Ge2O3Se (space group C2, No. 5) by r2SCAN+rVV10 -> total magnetic moment per atom 0.00 μB per atom